First-principles data

iridium tin selenide IrSnSe4 [C2/m], +1.6% (100) biaxial strain by vdW-DF-cx => electronic density of states near the Fermi level (within about 0.2 eV) 0.636 states/eV per atom, E(ε) − E(0) 4.962 meV per atom, average of the two in-plane principal stresses (tension taken as positive) 2.101 GPa
CsBi2F7 [Cmmm], +1.5% uniaxial strain along [001] by WC => computed energy band gap 3.50 eV